Simulation summary

compound  case  method  remark  Ru 3d5/2 chemical shift referenced to the substrate's own Ru 3d5/2 line [eV]
pristine RuAl(110)  surface Ru atom (bonded to 6 Al and 4 Ru, and to Cl of the adsorbate; level with the adsorbate-free surface's top heavy atom; one of 3 alike) beside reacted MoOCl4 (split into Cl3MoO (on Al and Ru) and Cl (on Al and Ru)), coverage 1.00 × 10¹⁴ cm⁻²  RPBE ΔSCF on r2SCAN+rVV10 geometries  its lab check passed, but had no case like this; other products may be lower  -0.05